Computed values

r2SCAN on HSE06 geometries predicts that O on As's site in zinc-blende GaAs [F-43m] (charge 0, spin 1/2, about C3v symmetry, nucleus: As with 4 Ga at 2.45 to 2.46 Å, 10.08 Å from the atom with the most spin, mean of 3 alike) (remark: this charge is never the stable one; the sign means little, as η is near 1) has a quadrupole coupling eQVzz/h of ⁷⁵As of -2.24 MHz.